Simulation summary

At the transition-state theory on PBE0-D3(BJ) on r2SCAN+rVV10 geometries level, one N2 molecule in ZrSiO4 in non-crystalline form (remark: not checked against measurements; a learned potential made the glass; uncertain by an order of magnitude or more; a real film may be far more permeable; in some cells what the saddle joins is unconfirmed, or the barrier is only a lower bound for its path) shows a log10 of the permeability in mol/(m s Pa) (dilute gas, 25 °C, median over 5 cells) of -56.8, a log10 of the permeability in mol/(m s Pa) (dilute gas, 200 °C, median over 5 cells) of -41.6, a log10 of the permeability in mol/(m s Pa) (dilute gas, 400 °C, median over 5 cells) of -33.9 and a log10 of the permeability in mol/(m s Pa) (dilute gas, 900 °C, median over 5 cells) of -26.0. At the PBEsol on HSE06 geometries level, the complex formed by an As-on-Ga antisite and Sn replacing Ga in gallium arsenide (charge 0, spin 1/2, about Cs symmetry, nucleus: As with 3 Ga at 2.44 to 2.45 Å and 1 As at 2.51 Å, 2.51 Å from the atom with the most spin) (remark: the isotropic part lacks core polarization; in a test radical the isotropic part was over 25% off the all-electron value) shows an isotropic ⁷⁵As hyperfine coupling a of 62.8 MHz and an axial ⁷⁵As hyperfine coupling b (A∥ = a + 2b) of 22.6 MHz. According to optB88-vdW//rev-vdW-DF2, the reaction Ru(tmm)(CO)* → Ru(CO)* + tmm* on Al/Ru-terminated RuAl(110) (tmm: trimethylenemethane) (remark: the same calculation in rev-vdW-DF2 missed its lab check; no saddle, and the path may rise further; the top lies below the separated reactants or products) has an energy of the proposed path's top above the adsorbed reactant of 0.66 eV. At the HISS level, an O vacancy near the interface of orthorhombic HfO2(100) on amorphous Al2O3 (0.1 Å into the orthorhombic HfO2 from interface 2, at a site bonded to 1 Al + 2 Hf) (remark: one site in one model; a metastable level in HSE06; the same calculation in HSE06 missed its lab check) shows a transition level above valence band of orthorhombic HfO2 (+2/+1) of 5.33 eV, a transition level above valence band of orthorhombic HfO2 (+1/0) of 4.67 eV and a transition level above valence band of orthorhombic HfO2 (0/-1) of 6.30 eV.